Task: estimate the optPBE-vdW result for the neutral $\mathrm{v_{Ni}}$ defect in Cu$_{2}$NiPt (P4/mmm, no. 123) (32-atom cell).
Answer: DOS within ~0.4 eV of E$_{F}$ 1.240 states/eV per atom, total spin moment per cell 0.000 Bohr magnetons and largest local magnetic moment (spin contribution) 0.000 Bohr magnetons

Task: estimate the HSE06 result for the $\mathrm{Pt_{Ir}}$ defect (next to 6 Ir, 4 Mg and 4 Zr) in Ir$_{3}$Zr$_{2}$Mg (P4/mmm, no. 123) (1 in 12).
Answer: DOS within ~0.4 eV of E$_{F}$ 0.382 states/eV per atom

Q: What does HSE06 give for the In$_{2}$Au$_{6}$Pd(010) surface (C2/m, no. 12) (8.2 Å film)?
A: The calculated E$_{g}$ is 0.00 eV.

Q: What does SevenNet-0 (machine-learned potential) give for the neutral $\mathrm{v_{Ni}}$ defect in Bi$_{2}$Ni$_{3}$Se$_{2}$ (I2$_{1}$3, no. 199) (28-atom cell, from the pure elements)?
A: The ΔE$_{f}$ is 0.18 eV.

Q: What does r2SCAN give for the (100) surface of Ni3Si (I4/mmm) (8.7 Å film)?
A: The average nearest-neighbour interatomic distance is 2.376 Å, the z$_{max}$ − z$_{min}$ of the slab's atomic positions is 7.082 Å and the separation of the closest pair of atoms is 2.336 Å.

Task: estimate the HSE06 result for the BeP$_{2}$(001) surface (P2$_{1}$/c, no. 14) (6.9 Å film).
Answer: calculated E$_{g}$ 1.93 eV

Q: What does SCAN+rVV10 give for the $\mathrm{Te_{Bi}}$ defect (site 1 of 2) in BiAs$_{2}$S$_{4}$ (P1, no. 1) (1 in 4) (remark: doubtful: it includes the strain energy of another functional's geometry)?
A: The energy of substitution is 1.46 eV.

Q: What does LDA give for the ZnO(110) surface (I4cm, no. 108) (13.5 Å film) (remark: doubtful: it includes the strain energy of another functional's geometry)?
A: The γ$_{surf}$ is 1.11 J/m2.

Task: estimate the r2SCAN result for a neutral Cd vacancy (site 4 of 5) in Cd5ZnS4Te2 (P3m1) (36-atom cell) (remark: doubtful).
Answer: calculated widest gap in the density of states around E$_{F}$ 0.349 eV

Task: estimate the r2SCAN result for the neutral $\mathrm{Sn_{Cu}}$ defect in a sheet of SnCu$_{2}$Br$_{6}$ (36-atom cell, from the pure elements).
Answer: ΔE$_{f}$ -0.28 eV

Task: estimate the PET-MAD-S 1.6 (machine-learned potential) result for Al$_{2}$BaS$_{4}$ (Cccm, no. 66).
Answer: Hill shear modulus 21.04 GPa, modulus of elasticity (Hill average) 52.77 GPa, isotropic Poisson ratio (VRH) 0.254, v$_{L}$ (polycrystal) 4.667 km s⁻¹, shear sound speed (polycrystalline) 2.679 km s⁻¹ and θ$_{D}$ from elastic constants 299.6 K

Task: estimate the HSE06 result for the (001) surface of CrAl8 (I4/mmm) (7.8 Å film) (remark: doubtful: it includes the strain energy of another functional's geometry).
Answer: γ$_{surf}$ 1.11 J/m2

Q: What does TM give for the $\mathrm{Zn_{In}}$ defect in wolframite-type VInO$_{4}$ (1 in 4)?
A: The total spin moment per cell is 1.001 Bohr magnetons and the largest local magnetic moment (spin contribution) is 0.128 Bohr magnetons.

Task: estimate the WC result for Bi substituting for Po in Cs2PoCl2Br4 (I4/mmm) (1 in 4).
Answer: total spin moment per cell 0.998 Bohr magnetons and largest local magnetic moment (spin contribution) 0.151 Bohr magnetons

Q: What does HSE06 give for the GaCu$_{2}$AgSc$_{4}$(10$\bar{1}$0) surface (R$\bar{3}$m, no. 166) (6.7 Å film)?
A: The workfunction is 3.32 eV.

Task: estimate the BEEF-vdW result for the $\mathrm{Cu_{Mo}}$ defect in MoLa$_{2}$O$_{6}$ (I4$_{1}$/acd, no. 142) (1 in 4) (remark: doubtful: it includes the strain energy of another functional's geometry).
Answer: energy of substitution 11.08 eV

Q: What does r2SCAN give for the $\mathrm{Pt_{Co}}$ defect in CoTa$_{2}$Si$_{2}$ (C2/m, no. 12) (1 in 6)?
A: The lattice constant a is 9.681 Å, the lattice parameter b is 3.682 Å, the lattice constant c is 9.051 Å, the ⟨d⟩ from the doped site to its 4 NNs is 2.345 Å and the relative change in volume per atom is 1.753 %.

Q: What does HSE06 give for Sn$_{3}$Si$_{5}$Ge$_{8}$ (R3m, no. 160)?
A: The DOS within ~0.4 eV of E$_{F}$ is 0.022 states/eV per atom.

Task: estimate the PBEsol result for the (110) surface of ScNiSn (F-43m) (4.3 Å film).
Answer: γ$_{surf}$ 1.45 J/m2

Q: What does OFR2 give for Ni substituting for Fe in CoFe (P-6m2) (1 in 18)?
A: The DOS within ~0.4 eV of E$_{F}$ is 1.157 states/eV per atom, the spin polarization P close to the Fermi level is -66.88 %, the total spin moment per cell is 75.96 Bohr magnetons and the largest local magnetic moment (spin contribution) is 2.659 Bohr magnetons.

Q: What does PBEsol give for Zr2MoGe2 (P4/mbm)?
A: The C$_{33}$ is 251.3 GPa, the C$_{44}$ is 125.5 GPa, the isotropic Poisson ratio (VRH) is 0.257, the v$_{L}$ (polycrystal) is 6.046 km s⁻¹, the shear sound speed (polycrystalline) is 3.459 km s⁻¹ and the θ$_{D}$ from elastic constants is 441.4 K.

Q: What does vdW-DF-cx give for the $\mathrm{Pb_{Ru}}$ defect in B2 RuTi (Pm$\bar{3}$m, no. 221) (6.25% Pb)?
A: The DOS within ~0.4 eV of E$_{F}$ is 0.460 states/eV per atom.

Task: estimate the vdW-DF-cx result for a neutral Nb vacancy (site 3 of 3) in Nb3VN4 (P3m1) (32-atom cell).
Answer: DOS within ~0.4 eV of E$_{F}$ 0.559 states/eV per atom

Q: What does r2SCAN give for the Mn$_{5}$VTa$_{4}$(101) surface (P4/mmm, no. 123) (11.7 Å film)?
A: The calculated E$_{g}$ is 0.00 eV.

Task: estimate the PBEsol result for the (100) surface of U2Co2Sn (P4/mbm) (10.8 Å film).
Answer: magnetic moment per atom 0.25 Bohr magnetons per atom

Q: What does rev-vdW-DF2 give for Ba2Au4In3Sb (C222)?
A: The DOS within ~0.4 eV of E$_{F}$ is 0.526 states/eV per atom.

Task: estimate the HSE06 result for the $\mathrm{Br_{S}}$ defect (next to 2 Th) in ThCs$_{2}$H$_{2}$S$_{4}$ (P$\bar{1}$, no. 2) (1 in 16) (remark: doubtful).
Answer: calculated widest gap in the density of states around E$_{F}$ 3.055 eV and total spin moment per cell 1 Bohr magnetons

Q: What does r2SCAN give for the neutral $\mathrm{Li_{Sb}}$ defect in Li$_{2}$NaSb (Fm$\bar{3}$m, no. 225) (32-atom cell)?
A: The calculated HOMO-LUMO energy gap ΔE$_{HL}$ is 0.000 eV.

Q: What does HISS give for Zn$_{4}$RuSc$_{2}$ (P4/nmm, no. 129)?
A: The calculated E$_{g}$ is 0.00 eV.

Task: estimate the HSE06 result for Zn$_{4}$HgS$_{5}$ (I$\bar{4}$, no. 82).
Answer: calculated widest gap in the density of states around E$_{F}$ 2.593 eV and calculated HOMO-LUMO energy gap ΔE$_{HL}$ 2.593 eV

Q: What does r2SCAN+SOC give for Al$_{2}$Zr$_{3}$HfC$_{2}$ (P3m1, no. 156)?
A: The DOS within ~0.4 eV of E$_{F}$ is 0.325 states/eV per atom.

Q: What does LDA give for the SnCd$_{2}$SiP$_{4}$(100) surface (I$\bar{4}$, no. 82) (14.4 Å film)?
A: The calculated E$_{g}$ is 0.91 eV.